Computed values

- Li₃Tl₃CrBr₈ [C2/m]: r2SCAN+U+rVV10 shifted to the HSE06 gap n(0) 2.00, ε_∞ 4.01, refractive index at 589 nm 2.09, birefringence in the long-wavelength limit 0.110, optical anisotropy Δn (589 nm) 0.118, direct absorption onset at α = 1 μm⁻¹ 2.27 eV
- epsilon-Bi₂O₃: r2SCAN shifted to the HSE06 gap n(0) 2.24, ε_∞ 5.03, refractive index at 589 nm 2.34, birefringence in the long-wavelength limit 0.117, optical anisotropy Δn (589 nm) 0.140, Abbe number V_d 17 [experiment: Bi2O3 (P21/c): refractive index 2.45 (at 589 nm)]
- Bi₂VO₅ [Ama2]: r2SCAN+U shifted to the HSE06 gap n(0) 2.35, ε_∞ 5.54, refractive index at 589 nm 2.52, birefringence in the long-wavelength limit 0.051, optical anisotropy Δn (589 nm) 0.134, direct absorption onset at α = 1 μm⁻¹ 2.29 eV
- MgHfWO₆ [P4₂nm]: r2SCAN shifted to the HSE06 gap n(0) 2.16, ε_∞ 4.65, refractive index at 589 nm 2.23, birefringence in the long-wavelength limit 0.077, optical anisotropy Δn (589 nm) 0.078, Abbe number V_d 23